Calculated properties

solid Al(C14H23N2O2)(Me)2 (C14H23N2O2 has SMILES CC(C1=NC(C(C)C)CO1)=C1[N-]C(C(C)C)CO1), molecular crystal, space group P212121, 8 formula units per primitive cell / rev-vdW-DF2 / average aluminum–nitrogen bond length 1.916 Å / average aluminum–carbon bond length 1.984 Å / nearest O–H distance between neighboring molecules 2.35 Å / shortest intermolecular H···H distance 2.14 Å / shortest intermolecular C···C distance 3.33 Å